First-principles data

crystal	space group	case	theory	remark	net magnetization [μB per atom]
hafnium titanium vanadium selenide HfTiVSe6	Cm	isolated sheet, 2 layers	HISS	-	0.17
corundum-type V2O3	R-3c	-	AM05	-	0.49
cesium rubidium chromium selenide Cs2RbCr3Se6	Cm	-	HSE06	-	0.75
CrAl2 intermetallic	-	(001)-oriented slab, about 12 Å thick, with In for the outermost Al	r2SCAN	-	1.07
orthorhombic CuGeO3	-	isolated sheet, 1 layer	LDA	not the ground state	0.00
Fe5Rh	C2/m	(100) surface, 12.9 Å film	r2SCAN+rVV10	-	2.58
cesium manganese indium chloride CsMnInCl6	P312	(11-20) surface, 13.1 Å film	PBEsol	-	0.56
GdZnSn2 intermetallic	P4/nmm	(101) surface, 11.9 Å film	PBEsol	-	1.76
strontium copper nickel fluoride SrCuNiF6	C2	-	HSE06	-	0.33
MnFe3Ni2 intermetallic	P4mm	(110) surface, 6.0 Å film	PBEsol	-	2.20
molybdenum aluminum sulfide Mo4AlS8	I-4m2	-	PBEsol	doubtful: the cell isn't fully relaxed	0.04
FeBi2 intermetallic	I4/mcm	(101) surface, 4.4 Å film	HSE06	-	1.05
calcium manganese gallium germanide Ca3MnGa3Ge2	P-62m	(10-10) surface, 6.0 Å film	HISS	-	0.47
Hf2Co4Ga3	C2/m	(110) surface, 11.1 Å film	PBEsol	-	0.01
Fe3Pt2Ni intermetallic	C2/m	(100) surface, 6.4 Å film	GAM	-	1.75
iron silver sulfide Fe2AgS3	-	(001)-oriented slab, about 11 Å thick, with Te for the outermost S	HSE06	-	0.83
iron boride Fe5B2	Cmmm	(100) surface, 4.3 Å film	AM05	-	1.70
titanium carbide Ti2C	-	(100)-oriented slab, about 10 Å thick, with Zr for the outermost Ti	rMS-RPBEl	-	0.12
NiPt	P3m1	(11-20) surface, 5.3 Å film	PBEsol	-	0.55
Ti4FeZn	P4/mmm	(110) surface, 8.3 Å film	PBEsol	-	0.12
Pu2Rh2In intermetallic	P4/mbm	(100) surface, 3.7 Å film	PBEsol+SOC	-	1.96
PdNi4Cu4 intermetallic	I4/mmm	-	HISS	-	0.44
FeNi6 intermetallic	R-3	(10-11) surface, 12.3 Å film	r2SCAN	-	1.06
VScP2O8	C2/m	-	PBEsol	-	0.17
Zr4Co3Rh3Ni6 intermetallic	Fmmm	-	BEEF-vdW	-	0.23
VTeI	P21/m	sheet, 1 layer	MVS	-	0.67
CrRh5 intermetallic	Cmmm	(010) surface, 16.8 Å film	r2SCAN+rVV10	-	0.18
VZrHfTe4Se2	P1	-	HISS	-	0.21
Ga3ZnPd2Ir4Fe2Ti4	Fmm2	-	v2-sregTM	-	0.07
uranium arsenide UAs2	P4/nmm	-	BEEF-vdW	-	0.51
titanium vanadium oxide TiVO4	C2/m	-	HSE06	-	0.17
neodymium nickel phosphide NdNi2P2	I4/mmm	-	PBEsol	-	0.63